Compound  Space group  Case  Method  Remark  Result  experiment
Sc3Li4  I4/mmm  -  r²SCAN  -  electronic density of states near the Fermi level (within about 0.2 eV) 1.002 states/eV per atom; isotropic shear modulus μ (Hill approximation) 17.10 GPa; E$_{VRH}$ 42.78 GPa; C$_{11}$ 50.96 GPa; C$_{12}$ 19.86 GPa; C$_{13}$ 20.20 GPa  -
Zn$_{7}$S$_{3}$SeTe$_{3}$  R3m, no. 160  -  PBEsol  -  electronic density of states near the Fermi level (within about 0.4 eV) 0.233 states/eV per atom  -
GaIn$_{2}$Zn$_{2}$Ge  P$\bar{1}$, no. 2  P$\bar{1}$ ordering, 67% unlike pairs  PET-OMAD-S (machine-learned potential)  -  Debye temperature from elastic constants 167.6 K  -
Nb2PtLi3  Pmm2  -  OFR2  doubtful: it includes the strain energy of another functional's geometry  heat of formation 0.14 eV/atom  -
TlSnAgS$_{3}$  Cmcm, no. 63  biaxially strained by +1.6% in the (001) plane  LDA  -  optical absorption threshold at 10 per micron 1.485 eV; reflectance at 589 nm 44.58 %; index of refraction n for 589 nm light 4.620; index of refraction n for 193 nm light 1.414; optical constant k at λ = 193 nm 1.783  -
Al$_{7}$Ir$_{2}$Ca  I4/mmm, no. 139  -  PET-OMat-S (machine-learned potential)  -  bulk elastic modulus 85 GPa  -
Cu$_{2}$Yb  Fd$\bar{3}$m, no. 227  in the YbPt$_{2}$ lattice  r²SCAN  4f moments left out  largest local magnetic moment (spin contribution) 0.000 μB  -
Ir$_{2}$USi$_{2}$  P4/nmm, no. 129  -  PBEsol  not the ground state  electronic density of states near the Fermi level (within about 0.2 eV) 1.524 states/eV per atom; spin polarization near E$_{F}$ 70.22 %; largest local magnetic moment (spin contribution) 1.126 μB  ordered moment = 0.1 μB (CaBe2Ge2 type, for U, neutron diffraction)
magnesium chloride  -  two-dimensional crystal  LDA  -  electron effective mass 0.38 mₑ  -
ordered Ta$_{0.625}$Nb$_{0.375}$N  Amm2, no. 38  -  r²SCAN  -  heat of formation -1.27 eV/atom  -
La2CdZnSb2O2  P-4m2  -  PBEsol  -  atomic volume 21.5 Å³ per atom  -
Sc2CrCo9  P4/mmm  -  PBEsol  doubtful  electronic density of states near the Fermi level (within about 0.4 eV) 1.308 states/eV per atom; spin polarization near E$_{F}$ -54.30 %; largest local magnetic moment (spin contribution) 1.294 μB  -
In3Ga4SbAs6  R3m  -2% biaxial strain in the (0001) plane  PET-OMAD-S (machine-learned potential)  -  ΔE vs. the undeformed cell 8.170 meV per atom; ⟨σ$_{∥}$⟩ (tension positive) -2.548 GPa  -
Ti3Rh2Cu2Al  Pmm2  +0.8% biaxial strain in the (001) plane  LAK  -  electronic density of states near the Fermi level (within about 0.2 eV) 0.810 states/eV per atom  -
YGdP$_{2}$  R$\bar{3}$m, no. 166  biaxially strained by +2.4% in the (0001) plane, cell otherwise fixed  r²SCAN  -  calculated band-gap energy 0.00 eV  -
C$_{8}$H$_{10}$N$_{2}$O$_{6}$  P1, no. 1  pressurized to 3 GPa  r²SCAN+rVV10  doubtful  electron effective mass 3.88 mₑ  -
Al$_{2}$Hf$_{5}$N$_{3}$  R$\bar{3}$m, no. 166  -0.5% [11$\bar{2}$0] uniaxial strain  PET-MAD-S 1.6 (machine-learned potential)  -  ΔE vs. the undeformed cell 0.321 meV per atom; σ (uniaxial, tension positive) -1.364 GPa  -
Sn$_{2}$In$_{3}$PtSr$_{3}$  P$\bar{6}$2m, no. 189  -  r²SCAN  -  heat of formation -0.72 eV/atom  -
ordered In$_{0.25}$Ga$_{0.75}$P$_{0.25}$Sb$_{0.75}$  Amm2, no. 38  biaxially strained by +3% in the (100) plane, cell otherwise fixed  HSE06  -  calculated band-gap energy 0.15 eV  -
ordered Mg$_{0.5}$Cd$_{0.5}$S$_{0.75}$Se$_{0.25}$  R3m, no. 160  -  PBEsol+D3  doubtful: it includes the strain energy of another functional's geometry  heat of formation -1.03 eV/atom  -
GaZnAg$_{6}$  P$\bar{6}$m2, no. 187  pressurized to 9 GPa  r²SCAN  -  dilatation ΔV/V -7.000 %  -
Pt$_{3}$Nb  I4/mmm, no. 139  biaxially strained by +2.4% in the (001) plane  r²SCAN  -  calculated band-gap energy 0.00 eV  -
ZrRuFeGe  F-43m  -  B1WC  -  calculated direct band gap 1.250 eV  -
AgCuPO$_{3}$  Pc, no. 7  -  HSE06  -  atomic volume 16.3 Å³ per atom  -
C$_{2}$H$_{8}$IN  C2/m, no. 12  pressurized to 3 GPa  DD-r²SCANH  -  calculated band-gap energy 7.22 eV  -
ordered Sn$_{0.5}$Ge$_{0.5}$Si$_{2}$N$_{4}$  Pm, no. 6  -  GFN1-xTB (tight binding)  -  atomic volume 11.8 Å³ per atom  -
ordered Ga$_{0.5}$Al$_{0.5}$Se  P$\bar{6}$m2, no. 187  biaxially strained by -2% in the (0001) plane  r²SCAN+D3(BJ)  -  optical absorption threshold at 10 per micron 3.142 eV; reflectance at 589 nm 23.68 %; index of refraction n for 589 nm light 2.896; optical constant k at λ = 589 nm 0.000; index of refraction n for 193 nm light 1.972; optical constant k at λ = 193 nm 2.290  -
AlCu$_{3}$Nb$_{2}$  P6$_{3}$/mmc, no. 194  -  r²SCAN  -  electronic density of states near the Fermi level (within about 0.4 eV) 0.774 states/eV per atom; spin polarization near E$_{F}$ -41.23 %; largest local magnetic moment (spin contribution) 0.530 μB  -
PbCuOS  P4/nmm, no. 129  -  TM  doubtful: it includes the strain energy of another functional's geometry  heat of formation -0.39 eV/atom  -
TaCr$_{8}$  I4/mmm, no. 139  -  MACE-MPA-0 (machine-learned potential)  -  C$_{44}$ 86.21 GPa; isotropic Poisson ratio (VRH) 0.294; longitudinal sound velocity v$_{l}$ (polycrystalline) 6.521 km/s; shear sound speed (polycrystalline) 3.523 km/s; Debye temperature from elastic constants 502.6 K  -
ScF3  Pm-3m  -2% uniaxial strain along [110]  PBEsol  -  wavenumber of the lowest-lying optical phonon at the Brillouin zone centre (negative if imaginary) 112.1 1/cm; mean clamped-ion dielectric constant 2.256; long-wavelength refractive index n$_{∞}$ averaged over polarisation directions 1.502  unstrained ScF3 (Pm-3m): refractive index = 1.401 (at 589 nm, only one index listed)
Os$_{3}$Cr  Pmmn, no. 59  -  HISS  -  electronic density of states near the Fermi level (within about 0.2 eV) 0.555 states/eV per atom; isotropic shear modulus μ (Hill approximation) 233.9 GPa; E$_{VRH}$ 595.5 GPa; isotropic Poisson ratio (VRH) 0.273; longitudinal sound velocity v$_{l}$ (polycrystalline) 6.146 km/s; shear sound speed (polycrystalline) 3.434 km/s  -